Calculated properties

1. WTe2, sheet, -1% biaxial strain in its plane: DFT (PBEsol) work function 4.3 eV
2. CoTe2, freestanding sheet, biaxial in-plane strain ε = +1%: MS2 work function 5.4 eV
3. V2WS6, freestanding sheet, lattice fixed to that of WMo2S6: DFT (PBE) work function 5.9 eV
4. FeI2, freestanding sheet: hybrid DFT (HSE06) (remark: doubtful: this k-mesh is coarse for a metal) work function 5.2 eV
5. PdNb2Te6, sheet, +1.5% biaxial strain in its plane: DFT-LDA work function 5.1 eV
6. CrTa3Se8, freestanding sheet: DFT (r2SCAN) work function 4.8 eV
7. WMoNb2S8, freestanding sheet, biaxial in-plane strain ε = +1%: DFT (PBE) work function 5.9 eV
8. WNI, freestanding sheet: DFT-LDA (remark: doubtful) work function 5.3 eV
9. SnVSe4, freestanding sheet: DFT (PBEsol) work function 5.4 eV
10. ReMoSe4, freestanding sheet, biaxial in-plane strain ε = -0.75%: DFT (PBEsol) work function 4.3 eV
11. NiO, sheet: DFT (PBE) work function 4.9 eV
12. SnSeTe, sheet: DFT (PBE) (remark: doubtful) work function 5.0 eV